Formula & Space group & Functional & Remark & Result \\
\hline
MnSiPO & Pmc21 & r2SCAN & - & stiffness matrix element C$_{44}$ 50.9 GPa; stiffness matrix element C$_{55}$ 20.7 GPa; stiffness matrix element C$_{66}$ 18.5 GPa \\
triclinic Mn$_6$O$_5$F$_7$ & P1 & r2SCAN+U & - & stiffness matrix element C$_{11}$ 107 GPa; stiffness matrix element C$_{12}$ 84.6 GPa; stiffness matrix element C$_{13}$ 82.4 GPa; stiffness matrix element C$_{22}$ 181 GPa; stiffness matrix element C$_{23}$ 95.6 GPa; stiffness matrix element C$_{33}$ 230 GPa \\
tetragonal HfTi$_2$Ga$_4$ & I4/mmm & r2SCAN & - & stiffness matrix element C$_{11}$ 229 GPa; stiffness matrix element C$_{12}$ 108 GPa; stiffness matrix element C$_{13}$ 68.4 GPa; stiffness matrix element C$_{33}$ 199 GPa; stiffness matrix element C$_{44}$ 63.2 GPa; stiffness matrix element C$_{66}$ 129 GPa \\
monoclinic IrSiS & P2$_1$/c & r2SCAN & - & stiffness matrix element C$_{11}$ 290 GPa; stiffness matrix element C$_{12}$ 85.5 GPa; stiffness matrix element C$_{13}$ 102 GPa; stiffness matrix element C$_{22}$ 375 GPa; stiffness matrix element C$_{23}$ 90.7 GPa; stiffness matrix element C$_{33}$ 321 GPa \\
orthorhombic CaLaZn$_3$ & Cmcm & r2SCAN & - & stiffness matrix element C$_{44}$ 28.6 GPa; stiffness matrix element C$_{55}$ 16.0 GPa; stiffness matrix element C$_{66}$ 12.0 GPa \\
triclinic C$_{15}$H$_8$ClFO$_2$ & P$\bar{1}$ & r2SCAN+rVV10 & - & stiffness matrix element C$_{11}$ 29.5 GPa; stiffness matrix element C$_{12}$ 5.5 GPa; stiffness matrix element C$_{13}$ 6.7 GPa; stiffness matrix element C$_{22}$ 23.1 GPa; stiffness matrix element C$_{23}$ 8.9 GPa; stiffness matrix element C$_{33}$ 27.0 GPa \\
SrFeN3 & Cmcm & r2SCAN & elastically unstable & stiffness matrix element C$_{11}$ 229 GPa; stiffness matrix element C$_{12}$ 63.8 GPa; stiffness matrix element C$_{13}$ 33.1 GPa; stiffness matrix element C$_{22}$ 147 GPa; stiffness matrix element C$_{23}$ 49.6 GPa; stiffness matrix element C$_{33}$ 138 GPa \\
tetragonal Ca$_5$Si$_3$ & I4/mcm & r2SCAN & - & stiffness matrix element C$_{11}$ 89.2 GPa; stiffness matrix element C$_{12}$ 24.9 GPa; stiffness matrix element C$_{13}$ 25.9 GPa; stiffness matrix element C$_{33}$ 61.9 GPa; stiffness matrix element C$_{44}$ 30.5 GPa; stiffness matrix element C$_{66}$ 47.0 GPa \\
monoclinic PrFeGe$_2$O$_7$ & P2$_1$/c & r2SCAN+U & - & stiffness matrix element C$_{44}$ 58.2 GPa; stiffness matrix element C$_{55}$ 55.8 GPa; stiffness matrix element C$_{66}$ 53.6 GPa; stiffness matrix element C$_{15}$ 11.6 GPa; stiffness matrix element C$_{25}$ -1.7 GPa; stiffness matrix element C$_{35}$ -29.5 GPa \\
Mg2Rh4InSn & P4/mmm & r2SCAN & - & stiffness matrix element C$_{11}$ 282 GPa; stiffness matrix element C$_{12}$ 87.4 GPa; stiffness matrix element C$_{13}$ 112 GPa; stiffness matrix element C$_{33}$ 255 GPa; stiffness matrix element C$_{44}$ 97.4 GPa; stiffness matrix element C$_{66}$ 71.1 GPa \\
rhombohedral MgSn$_2$As$_2$ & R$\bar{3}$m & r2SCAN+rVV10 & - & stiffness matrix element C$_{11}$ 107 GPa; stiffness matrix element C$_{12}$ 40.3 GPa; stiffness matrix element C$_{13}$ 32.6 GPa; stiffness matrix element C$_{33}$ 79.4 GPa; stiffness matrix element C$_{44}$ 37.1 GPa; stiffness matrix element C$_{14}$ -9.7 GPa \\
orthorhombic Ba$_2$Au$_2$Sn & Immm & r2SCAN & - & stiffness matrix element C$_{11}$ 74.7 GPa; stiffness matrix element C$_{12}$ 34.8 GPa; stiffness matrix element C$_{13}$ 34.5 GPa; stiffness matrix element C$_{22}$ 58.1 GPa; stiffness matrix element C$_{23}$ 30.7 GPa; stiffness matrix element C$_{33}$ 75.2 GPa \\
monoclinic Y$_4$RhTe$_2$Se & P2/m & r2SCAN+rVV10 & - & stiffness matrix element C$_{46}$ 15.6 GPa \\
orthorhombic Sc$_8$RuSn$_2$ & Immm & r2SCAN & - & stiffness matrix element C$_{11}$ 139 GPa; stiffness matrix element C$_{12}$ 43.6 GPa; stiffness matrix element C$_{13}$ 42.1 GPa; stiffness matrix element C$_{22}$ 128 GPa; stiffness matrix element C$_{23}$ 50.4 GPa; stiffness matrix element C$_{33}$ 127 GPa \\
orthorhombic Sc$_4$CP$_2$ & Pbam & r2SCAN & - & stiffness matrix element C$_{44}$ 68.6 GPa; stiffness matrix element C$_{55}$ 70.2 GPa; stiffness matrix element C$_{66}$ 71.9 GPa \\
cubic Fe$_2$GaSi & Pm$\bar{3}$m & r2SCAN & - & stiffness matrix element C$_{11}$ 374 GPa; stiffness matrix element C$_{12}$ 169 GPa; stiffness matrix element C$_{44}$ 144 GPa \\
MgAu2Ga & P63/mmc & r2SCAN & - & stiffness matrix element C$_{11}$ 171 GPa; stiffness matrix element C$_{12}$ 91.1 GPa; stiffness matrix element C$_{13}$ 71.8 GPa; stiffness matrix element C$_{33}$ 156 GPa; stiffness matrix element C$_{44}$ 37.4 GPa \\
In2S3 & C2/m & r2SCAN & - & stiffness matrix element C$_{46}$ 6.5 GPa \\
orthorhombic Sc$_6$Ni$_5$Rh & Cmmm & r2SCAN & - & stiffness matrix element C$_{44}$ 52.1 GPa; stiffness matrix element C$_{55}$ 52.1 GPa; stiffness matrix element C$_{66}$ 45.7 GPa \\
orthorhombic YNi$_2$Ga$_5$ & Immm & r2SCAN & - & stiffness matrix element C$_{11}$ 185 GPa; stiffness matrix element C$_{12}$ 81.0 GPa; stiffness matrix element C$_{13}$ 45.0 GPa; stiffness matrix element C$_{22}$ 182 GPa; stiffness matrix element C$_{23}$ 92.0 GPa; stiffness matrix element C$_{33}$ 179 GPa \\
TaNSe & R-3m & r2SCAN+rVV10 & - & stiffness matrix element C$_{11}$ 226 GPa; stiffness matrix element C$_{12}$ 81.2 GPa; stiffness matrix element C$_{13}$ 21.5 GPa; stiffness matrix element C$_{33}$ 52.1 GPa; stiffness matrix element C$_{44}$ 13.4 GPa; stiffness matrix element C$_{14}$ 0.6 GPa \\
triclinic Hf$_2$ON$_2$ & P1 & r2SCAN & - & stiffness matrix element C$_{44}$ 110 GPa; stiffness matrix element C$_{55}$ 104 GPa; stiffness matrix element C$_{66}$ 106 GPa; stiffness matrix element C$_{14}$ -1.6 GPa; stiffness matrix element C$_{15}$ -0.6 GPa; stiffness matrix element C$_{16}$ 2.0 GPa \\
orthorhombic Sc$_3$AsS & Pnma & r2SCAN & - & stiffness matrix element C$_{11}$ 133 GPa; stiffness matrix element C$_{12}$ 61.6 GPa; stiffness matrix element C$_{13}$ 50.3 GPa; stiffness matrix element C$_{22}$ 170 GPa; stiffness matrix element C$_{23}$ 58.0 GPa; stiffness matrix element C$_{33}$ 159 GPa \\
IrPt2Ge4 & C2/m & r2SCAN & - & stiffness matrix element C$_{11}$ 326 GPa; stiffness matrix element C$_{12}$ 100 GPa; stiffness matrix element C$_{13}$ 100 GPa; stiffness matrix element C$_{22}$ 165 GPa; stiffness matrix element C$_{23}$ 117 GPa; stiffness matrix element C$_{33}$ 258 GPa \\